Calculated properties

| crystal | symmetry | method | volume-normalized absorption cross section of a small nanosphere in water (400–700 nm) [μm²/μm³] | volume-normalized absorption cross section of a small nanosphere in water (700–1350 nm) [μm²/μm³] |
|---|---|---|---|---|
| Zr3C | R-3m | r2SCAN meta-GGA | 15 | 7.8 |